DFT results

Calculations on InAlK<sub>2</sub>Sb<sub>2</sub> (space group Cm) (superlattice, 1/1 stacking) with HSE yield an average distance from In to its 4 nearest neighbors of 2.914 Å and an average distance from Al to its 4 nearest neighbors of 2.776 Å. Calculations on Nb<sub>2</sub>InScO<sub>8</sub> (space group P2<sub>1</sub>) (superlattice, 2/2 stacking) with HSE yield an average distance from In to its 4 nearest neighbors of 2.092 Å and an average distance from Sc to its 4 nearest neighbors of 2.054 Å. Calculations on InKS<sub>2</sub> (space group C2) with r²SCAN yield an average distance from In to its 4 nearest neighbors of 2.480 Å.